Calculated properties

| Compound | Symmetry | System | Theory | Average electron effective mass [mₑ] | lab value |
|---|---|---|---|---|---|
| AgAlSe2O8 | C2/m, no. 12 | 6 GPa | HLE17 | 0.61 | - |
| ScAlCl6 | - | two-dimensional crystal, ε_biax = +1.5% in plane | r²SCAN | 2.05 | - |
| Cd4SnO5 | I4, no. 79 | - | vdW-DF-cx | 0.68 | - |
| Pb2SnTiO6 | Fm-3m, no. 225 | biaxially strained by +2.25% in the (001) plane | r²SCAN | 0.28 | - |
| ZnS | P63mc | at 2.5 GPa | r²SCAN | 0.20 | ZnS (hexagonal (C6v)) at ambient pressure: electron mass = 0.28 m_e (single crystal) |
| BaSr2MgAs2O | I4mm | - | TASK | 0.36 | - |
| NaAgMnTe2 | Cm, no. 8 | 0.5 GPa | r²SCAN | 1.11 | - |
| CuGa2PS2 | I-4m2, no. 119 | uniaxial [001] strain of +3% | HSE06 | 0.19 | - |
| thortveitite-type indium disilicate | - | biaxially strained by -4.5% in the (010) plane | r²SCAN | 0.38 | - |
| AlP | F-43m | on the lattice of AlAs | SCAN | 0.34 | - |
| C4H10F4SiS2 | P21/c, no. 14 | - | rVV10 | 1.38 | - |
| SrSbAsO6 | P-31m, no. 162 | - | r²SCAN | 0.53 | - |